- InGaZnO$_4$ with an amorphous structure, Zn atom (bonded to 6 O; 3.81 Å from the defect) at an O vacancy (charge 0; the missing O was bonded to 2 Ga and 1 Zn; nearest metals Ga at 1.1 Å, Zn at 2.1 Å, Ga at 2.8 Å, Ga at 3.0 Å and Ga at 3.2 Å): DFT-r2SCAN (remark: such values missed their lab check; a learned potential made the glass) quadrupole coupling C_Q of ⁶⁷Zn 9.4 MHz, field-gradient asymmetry η 0.87
- amorphous oxide with a metal composition of In:Ga:Zn = 3:1:2, Zn atom (bonded to 4 O; 2.48 Å from the defect) at interstitial H (charge -1; as H on metal; nearest metals In at 1.7 Å, Zn at 2.4 Å, Zn at 2.4 Å, Zn at 2.5 Å and In at 2.8 Å): DFT-r2SCAN (remark: such values missed their lab check; a learned potential made the glass; usually not the lowest form at this charge) quadrupole coupling C_Q of ⁶⁷Zn 21.7 MHz, field-gradient asymmetry η 0.77
- amorphous oxide with a metal composition of In:Ga:Zn = 2:1:1, Zn atom (bonded to 5 O at 1.97 to 2.09 Å), no defects, quench #4: DFT-r2SCAN (remark: such values missed their lab check; a learned potential made the glass) quadrupole coupling C_Q of ⁶⁷Zn 21.5 MHz, field-gradient asymmetry η 0.46
- In-Zn-O in the amorphous phase (In:Zn at. ratio 1:3), Zn atom (bonded to 4 O; 2.84 Å from the defect) at an O vacancy holding two H (charge +2; as one H on metal and a hydroxyl; the missing O was bonded to 3 In and 1 Zn; nearest metals Zn at 2.1 Å, In at 2.1 Å, In at 2.2 Å, In at 2.7 Å and Zn at 2.8 Å): HSE06 on r²SCAN geometries (remark: such values missed their lab check; a learned potential made the glass; the sign means little, as η is near 1) quadrupole coupling C_Q of ⁶⁷Zn -17.1 MHz